DFT results

| formula | symmetry | system | theory | result | experimental value |
|---|---|---|---|---|---|
| NbAu8 | I4/mmm, no. 139 | - | r²SCAN | net moment 0.00 μB/atom | - |
| vacancy-ordered double perovskite Rb2TeCl6 | - | - | diffusion Monte Carlo on cohesion (with LDA's fixed nodes, against r2SCAN+rVV10) | correction by diffusion Monte Carlo to the cohesive energy -0.15 eV per atom | - |
| Ta4GaC3 | P6_3/mmc, no. 194 | - | r²SCAN | bulk modulus 254 GPa | - |
| TiTaSb (001) surface | I4/mmm, no. 139 | - | r²SCAN | work function 3.54 eV | - |
| Fe3Rh | P-6m2, no. 187 | - | r²SCAN | largest atomic moment 3.05 μB; magnetisation 0.00 T; size of the spin polarisation at Fermi level 0.00 %; lead of parallel spins over the best other order -57 meV per magnetic atom | Fe0.75Rh0.25 (alloy): saturation moment per atom 2.39 μB (0 K) |
| Fe3Co5 | Cmmm | (001) surface | r²SCAN | surface energy 2.55 J/m2 | - |
| half-Heusler ZrPdSn | - | - | r²SCAN | largest coupling of a shear thickness vibration 0.1 %; largest transverse coefficient e31,f of a clamped film 0.11 C/m²; largest harvesting figure e31,f²/ε 0.1 GPa | - |
| CaGe4O9 | C2, no. 5 | - | HSE06 | calculated band gap 4.08 eV | - |
| CuMnTeO6 | P42nm | - | r²SCAN | density 6.11 g/cm³; energy above competing phases 4 meV/atom; cohesive energy 4.22 eV/atom | - |
| α-Zn3V2O8 | - | - | r²SCAN | energy of formation -2.15 eV/atom | - |
| ThAlSi2 | P-3m1, no. 164 | - | the RPA on formation and cohesion (on r2SCAN's orbitals) | formation energy by the RPA -0.39 eV per atom | - |
| Zn5Te4Se | P3m1, no. 156 | - | HSE06 | calculated least direct gap 1.51 eV | - |